DFT results

[r2SCAN+rVV10] Na3USb3Se8 (space group R-3m): size of the spin moment per uranium atom with spin-orbit interaction included = 1.82 Bohr magnetons
[r2SCAN+U] monoclinic Ga3UI7 (space group Cm, #8): size of the spin moment per uranium atom with spin-orbit interaction included = 1.99 Bohr magnetons, total spin moment (SOC included) = 1.92 μB per formula unit
[r2SCAN+rVV10] Tl2NpPuS4 (space group P2/m): size of the spin moment per neptunium atom with spin-orbit interaction included = 3.44 Bohr magnetons, size of the spin moment per plutonium atom with spin-orbit interaction included = 4.59 Bohr magnetons
[DFT-r2SCAN] orthorhombic Ta5Nb2Mn (space group Pbam, #55): size of the spin moment per niobium atom with spin-orbit interaction included = 0.24 Bohr magnetons, size of the spin moment per manganese atom with spin-orbit interaction included = 3.11 Bohr magnetons
[r2SCAN+U] trigonal Tl3Mn2VF9 (space group P-3m1, #164): size of the spin moment per manganese atom with spin-orbit interaction included = 4.26 Bohr magnetons, size of the spin moment per vanadium atom with spin-orbit interaction included = 2.28 Bohr magnetons, total spin moment (SOC included) = 3.00 μB per formula unit
[r2SCAN+rVV10] orthorhombic MnTe (manganese telluride) (space group Pnma, #62): size of the spin moment per manganese atom with spin-orbit interaction included = 4.27 Bohr magnetons
[DFT-r2SCAN] tetragonal La2NiAuN (space group P4/mmm, #123): size of the spin moment per nickel atom with spin-orbit interaction included = 0.42 Bohr magnetons, total spin moment (SOC included) = 0.71 μB per formula unit
[r2SCAN+rVV10] cubic LiCr5Te8 (space group F-43m, #216): size of the spin moment per tellurium atom with spin-orbit interaction included = 0.20 Bohr magnetons, total spin moment (SOC included) = 15.24 μB per formula unit
[DFT-r2SCAN] Ca3ZnPu2N6 (space group C2/m): size of the spin moment per plutonium atom with spin-orbit interaction included = 2.48 Bohr magnetons
[r2SCAN+rVV10] rhombohedral K4La3NpS8 (space group R-3m, #166): size of the spin moment per neptunium atom with spin-orbit interaction included = 3.53 Bohr magnetons, total spin moment (SOC included) = 3.87 μB per formula unit
[DFT-r2SCAN] hexagonal Eu2Sn (space group P63/mmc, #194): size of the spin moment per tin atom with spin-orbit interaction included = 0.18 Bohr magnetons, total spin moment (SOC included) = 13.99 μB per formula unit
[DFT-r2SCAN] rhombohedral Na2AmIO6 (space group R-3, #148): size of the spin moment per americium atom with spin-orbit interaction included = 5.17 Bohr magnetons, total spin moment (SOC included) = 5.82 μB per formula unit
[DFT-r2SCAN] monoclinic Rb2PuO2F4 (space group C2/m, #12): size of the spin moment per plutonium atom with spin-orbit interaction included = 1.52 Bohr magnetons, total spin moment (SOC included) = 1.87 μB per formula unit
[r2SCAN+rVV10] hexagonal Ba3SnN (space group P63/mmc, #194): size of the spin moment per tin atom with spin-orbit interaction included = 0.33 Bohr magnetons, total spin moment (SOC included) = 0.72 μB per formula unit
[DFT-r2SCAN] monoclinic K3LiPtO4 (space group C2/c, #15): size of the spin moment per platinum atom with spin-orbit interaction included = 0.60 Bohr magnetons
[DFT-r2SCAN] tetragonal WPt12Ga3 (space group P4/mmm, #123): size of the spin moment per tungsten atom with spin-orbit interaction included = 0.12 Bohr magnetons, total spin moment (SOC included) = 0.12 μB per formula unit
[DFT-r2SCAN] orthorhombic Fe3Pd4Pt (space group Pmma, #51): size of the spin moment per iron atom with spin-orbit interaction included = 3.36 Bohr magnetons, size of the spin moment per palladium atom with spin-orbit interaction included = 0.36 Bohr magnetons, size of the spin moment per platinum atom with spin-orbit interaction included = 0.38 Bohr magnetons, total spin moment (SOC included) = 11.49 μB per formula unit
[r2SCAN+rVV10] monoclinic CmBr3·6H2O (space group P2/c, #13): absolute local spin moment on curium including SOC = 6.33 Bohr magnetons, total spin moment (SOC included) = 6.84 μB per formula unit
[DFT-r2SCAN] MnNi14Ir (space group Amm2): size of the spin moment per manganese atom with spin-orbit interaction included = 3.44 Bohr magnetons, size of the spin moment per iridium atom with spin-orbit interaction included = 0.45 Bohr magnetons, total spin moment (SOC included) = 14.22 μB per formula unit
[DFT-r2SCAN] KYb(CO3)2 (space group C2/c): size of the spin moment per ytterbium atom with spin-orbit interaction included = 0.84 Bohr magnetons, total spin moment (SOC included) = 0.92 μB per formula unit
[r2SCAN+U] monoclinic CrPaTaO6 (space group C2/c, #15): size of the spin moment per chromium atom with spin-orbit interaction included = 3.15 Bohr magnetons, total spin moment (SOC included) = 4.00 μB per formula unit
[DFT-r2SCAN] orthorhombic CsCoPu2S4 (space group Cmcm, #63): size of the spin moment per cobalt atom with spin-orbit interaction included = 1.91 Bohr magnetons, size of the spin moment per plutonium atom with spin-orbit interaction included = 4.60 Bohr magnetons
[DFT-r2SCAN] hexagonal Sc2HfZn6 (space group P6/mmm, #191): size of the spin moment per hafnium atom with spin-orbit interaction included = 0.21 Bohr magnetons, total spin moment (SOC included) = 0.52 μB per formula unit
[r2SCAN+rVV10] rhombohedral Na3Y3NpSe8 (space group R-3m, #166): size of the spin moment per neptunium atom with spin-orbit interaction included = 2.89 Bohr magnetons
[DFT-r2SCAN] monoclinic Am4NiCu3 (space group Pm, #6): size of the spin moment per americium atom with spin-orbit interaction included = 6.20 Bohr magnetons, size of the spin moment per nickel atom with spin-orbit interaction included = 0.26 Bohr magnetons, total spin moment (SOC included) = 27.84 μB per formula unit
[DFT-r2SCAN] monoclinic SrHgF5 (space group C2/c, #15): size of the spin moment per mercury atom with spin-orbit interaction included = 0.33 Bohr magnetons, size of the spin moment per fluorine atom with spin-orbit interaction included = 0.12 Bohr magnetons
[r2SCAN+rVV10] Cr2(NH3)6(NH2)3I3 (space group P63/mmc): size of the spin moment per chromium atom with spin-orbit interaction included = 2.41 Bohr magnetons
[r2SCAN+U] NaAgPuBr6 (space group P-31c): size of the spin moment per plutonium atom with spin-orbit interaction included = 3.87 Bohr magnetons, total spin moment (SOC included) = 3.87 μB per formula unit
[r2SCAN+U] orthorhombic CaFeAmO4 (space group Cmc21, #36): size of the spin moment per iron atom with spin-orbit interaction included = 3.87 Bohr magnetons, size of the spin moment per americium atom with spin-orbit interaction included = 5.16 Bohr magnetons, total spin moment (SOC included) = 5.84 μB per formula unit
[r2SCAN+U] Rb2NaNpF6 (space group C2/m): size of the spin moment per neptunium atom with spin-orbit interaction included = 3.30 Bohr magnetons, total spin moment (SOC included) = 3.88 μB per formula unit
[r2SCAN+U] BaPuCl4 (space group C2/c): size of the spin moment per plutonium atom with spin-orbit interaction included = 5.27 Bohr magnetons, total spin moment (SOC included) = 5.88 μB per formula unit
[DFT-r2SCAN] hexagonal PuIrSn (space group P-62m, #189): size of the spin moment per plutonium atom with spin-orbit interaction included = 4.47 Bohr magnetons